Simulation summary

Crystal & Symmetry & Case & Method & Remark & Result \\
\hline
CaZn3Al & I4mm & (100) surface, 6.2 Å film & r2SCAN & - & calculated energy gap 0.00 eV \\
Pt5Ni3Ge7Si & Pm & - & HISS & - & DOS within ~0.4 eV of E$_F$ 0.205 states/eV per atom \\
LuScS$_2$Br$_2$ & #25 & 2D form, number of layers: 2 & rVV10 & doubtful & electron affinity 4.73 eV \\
BaSr$_2$Mg$_2$In$_2$ & #166 & (11-20) face, slab thickness = 13.0 Å & SG4 & doubtful: it includes the strain energy of another functional's geometry & surface energy σ 0.67 J/m^2 \\
BaPtGaSn2 & I4mm & - & PET-MAD-S 1.6 (machine-learned potential) & - & bulk modulus B 65 GPa \\
Ga2Al2PSb2As & Pmm2 & - & GAM & doubtful: the gap is so narrow that the bands may be inverted & direction-averaged hole mass m$_h$ (harmonic mean) 0.110 m_e \\
Sr$_2$Au$_3$Ga$_6$ & #189 & (10-10) face, slab thickness = 20.3 Å & AM05 & - & calculated energy gap 0.00 eV \\
Rb3Cd2Cl7 & I4/mmm & - & HSE06 & - & formation enthalpy -1.69 eV/atom \\